Task: estimate the DFT (PBE) result for ordered In0.5Ga0.5Se(110) [P4/mmm] (d_slab = 11.5 Å).
Answer: calculated VBM–CBM gap 0.0 eV

Task: estimate the DFT (PBE) result for FeB-type HfSi(010) [Pnma] (d_slab = 3.8 Å).
Answer: surface energy γ 1.9 J m-2